Simulation summary

formula	symmetry	system	method	remark	result	measured
monoclinic Mo2W3HfN6	C2/m	biaxially strained by -1.2% in the (001) plane	SevenNet-0 (machine-learned potential)	-	elastic strain energy 7.640 meV per atom; mean in-plane normal stress in the tension-positive convention -10.19 GPa	-
hexagonal TiBaO3	-	+1% strain applied along the [0001] axis	SevenNet-0+D3(BJ) (machine-learned potential)	-	elastic strain energy 0.982 meV per atom; σ_uniaxial (tensile > 0) 2.358 GPa	-
ε-TiH2	I4/mmm	-	DFT (LDA)	doubtful: it includes the strain energy of another functional's geometry	formation energy -0.7 eV/atom	formation enthalpy -144.3 kJ/mol (298.15 K)
monoclinic Zn2MgTe3	Cm	uniaxially strained by +3% along [100], zero transverse strain	DFT-PBEsol	-	lowest zone-center optical phonon frequency (negative if imaginary) 39.66 cm-1	-